Computed values

Crystal	Symmetry	System	Method	Remark	Result
Ta	Im-3m	Ru on Ta's site at the coherent twin boundary on (112), after sliding sideways from the ideal structure	RPBE on r2SCAN geometries	not checked against measurements	ΔE_seg (site adjacent to the fault plane, nearest position, negative = segregation favored) 0.243 eV; ΔE_seg (most favorable site near the fault, negative = segregation favored) 0.080 eV
bond-breaking step that turns adsorbed CHNH2 into adsorbed CHNH plus hydrogen adatom on N/Ti-terminated TiN(100)	-	-	r2SCAN+rVV10//rev-vdW-DF2	the same calculation in rev-vdW-DF2 missed its lab check; the barrier may be too low, as DFT didn't follow the whole path	activation energy (Ea) relative to the adsorbed reactant state 1.09 eV
the reaction CH3CH2CH2CH2* → CH3CH2CH2CH* + H* on Ru(10-15)	-	-	RPBE//rev-vdW-DF2	not checked against measurements	ΔE_rxn (species adsorbed separately) -0.05 eV
gallium oxide	C2/m	β-Ga2O3-type structure, b < c < a, β = 104°, equibiaxial tensile strain in the (001) plane, relaxed along the plane normal	DFT-r2SCAN	past the first instability in r2SCAN	Ga-O bond length (most elongated bond) under a biaxial strain of 6% 2.102 Å; Ga-O bond length (most elongated bond) under a biaxial strain of 8% 2.152 Å; Ga-O bond length (most elongated bond) under a biaxial strain of 10% 2.270 Å; Ga-O bond length (most elongated bond) under a biaxial strain of 11% 2.427 Å; Ga-O bond length (most elongated bond) under a biaxial strain of 12% 2.683 Å